First-principles data

1. Po2Bi2S in R-3m, 2D form, 1-layer: LDA hole conductivity effective mass (directional harmonic mean) 0.307 m0
2. indium monobismuthide (InBi) in P4/nmm, (101) surface plane, film thickness 13.8 Å: HSE12+SOC calculated electronic band gap 0.00 eV